First-principles data

compound & space group & case & method & result \\
\hline
PtSn2 & I4/mmm & same cell size and shape as PtBi2 & rSCAN & density of electronic states g(E) within roughly 0.2 eV on either side of the Fermi level 0.498 states/eV per atom; average band velocity magnitude at EF 8.260 10⁵ m/s \\
CaAl2HfO6 & Imm2 & - & GW (G0W0 from PBEsol) & calculated band gap Eg 6.3 eV \\